- Ir3NiSi2 (space group P-4m2), arsenic-on-silicon substitution (As_Si), 1-in-8 replacement: PBEsol ΔE_sub 1.3 eV
- Ge8SSe5Te2 (space group Pm), gallium-on-germanium substitution (Ga_Ge) (site 6 of 8), 1-in-16 replacement: PET-OMAD-S (machine-learned potential) (remark: doubtful: it includes the strain energy of another functional's geometry) ΔE_sub 0.0 eV
- Ta (space group P63/mmc), Zr substituting for Ta (16-fold site), 1 in 36: BEEF-vdW (remark: doubtful: it includes the strain energy of another functional's geometry) ΔE_sub 0.0 eV
- Ba3La4O9 (space group R3), yttrium-on-lanthanum substitution (Y_La) (site 4 of 4), 1-in-8 replacement: HSE06 ΔE_sub -0.9 eV
- Ag3PS4 (space group Pmn21), I substituting for S (site 2 of 3), 1 in 16: PBEsol ΔE_sub 0.8 eV
- iron(III) arsenate (FeAsO4) (space group P-1), manganese-on-iron substitution (Mn_Fe), 1-in-10 replacement: r2SCAN+rVV10 ΔE_sub -1.0 eV
- PtAg8 (space group I4/mmm), lithium-on-silver substitution (Li_Ag) (next to 10 Ag and 2 Pt), 1-in-24 replacement: r²SCAN ΔE_sub -0.6 eV
- Sr7In3O2 (space group P2/m), Ge substituting for In (next to 2 In and 10 Sr), 1 in 6: MS-B86bl (remark: doubtful: it includes the strain energy of another functional's geometry) ΔE_sub 0.2 eV
- W2Ru3Ir3 (space group P-6m2), Ta substituting for W (site 1 of 2), 1 in 6: AM05 (remark: doubtful: it includes the strain energy of another functional's geometry) ΔE_sub -0.7 eV
- SnSi3CGe3 (space group Pm), bismuth-on-germanium substitution (Bi_Ge) (site 3 of 6), 1-in-12 replacement: PET-OMAD-S (machine-learned potential) ΔE_sub 1.3 eV
- CoNi2AuN (space group P2/m), oxygen-on-nitrogen substitution (O_N), 1-in-6 replacement: r²SCAN ΔE_sub -1.1 eV
- ZrSi2 (space group C2/c), Zn substituting for Si (next to 2 Si and 6 Zr), 1 in 20: MACE-MPA-0 (machine-learned potential) ΔE_sub 0.6 eV